Calculated properties

At the HSE level, a substitutional Ni dopant (NiC) in cubic diamond (carbon) (charge -1, spin 3/2, about Td symmetry, nucleus: C with 3 C at 1.50 Å and 1 Ni at 1.77 Å, 1.77 Å from the atom with the most spin, mean of 4 alike) shows a smallest-magnitude principal component of the carbon-13 HFC tensor of 3.98 MHz, an intermediate-magnitude principal value of the ¹³C hyperfine tensor of 3.98 MHz, a largest-magnitude principal value of the ¹³C hyperfine tensor of 35.4 MHz and a core-polarization contribution to the ¹³C isotropic hyperfine coupling constant of -11.7 MHz. According to HSE, the Sc–Si complex (ScSi–SiC) in 4H-silicon carbide (4H polytype, charge 0, spin 1/2, on the quasi-cubic site of C and the quasi-cubic site of Si, about C3v symmetry, nucleus: C with 3 Si at 1.82 to 1.86 Å and 1 Sc at 2.07 Å, 3.22 Å from the atom with the most spin, mean of 3 alike) has a smallest-magnitude principal component of the carbon-13 HFC tensor of 4.08 MHz, an intermediate-magnitude principal value of the ¹³C hyperfine tensor of 4.44 MHz, a largest-magnitude principal value of the ¹³C hyperfine tensor of 13.7 MHz and a core-polarization contribution to the ¹³C isotropic hyperfine coupling constant of -2.85 MHz.